DFT results

With DFT-r2SCAN, we obtain for the (10-10) surface of CaCuIn (P-62m, no. 189) (6.4 Å film) (remark: doubtful) a DOS within ~0.2 eV of E_F of 0.462 states/eV per atom.

With r²SCAN+rVV10, we obtain for a neutral Ni-on-In antisite in NiAu2In (P4/mmm) (32-atom cell) a DOS within ~0.4 eV of E_F of 0.490 states/eV per atom.

Calculations on a slab cut parallel to the (010) plane of Nb3Pd (about 9 Å thick ({110} on the underlying cubic axes), with V for the outermost Nb) with DFT-PBEsol yield a work function Φ of 4.3 eV.

With DFT-r2SCAN, we obtain for N incorporated on the O sublattice (NO) in Ni3Sb4O6F6 (I-43m, no. 217) (1 in 12) (remark: not the ground state; doubtful: two programs disagree under PBEsol) a total spin magnetic moment of the cell of 11 μB.

Calculations on plutonium (Fddd, no. 70) with DFT-HSE06 yield a DOS within ~0.2 eV of E_F of 0.936 states/eV per atom and a mean Fermi velocity ⟨v_F⟩ of 3.208 10⁵ m/s.

With DFT-r2SCAN, we obtain for a neutral Bi self-interstitial (Bi_i) in TaBi6O12 (R-3, no. 148) (38-atom cell, from the pure elements) (remark: doubtful: the reference from which the result counts may be unsound) an E_form of 1.4 eV.

With mBEEF, we obtain for Nb4IrPd3Si4 (Pm, no. 6) a DOS within ~0.4 eV of E_F of 0.492 states/eV per atom.

With PBEsol+DMFT, we obtain for a neutral Pt-on-Sb antisite defect (PtSb) in Hf2FePtSb2 (I-42d, no. 122) (24-atom cell) a largest local d moment surviving at long times in the paramagnet of 1.441 μB and a largest instantaneous d-shell magnetic moment of 2.122 μB.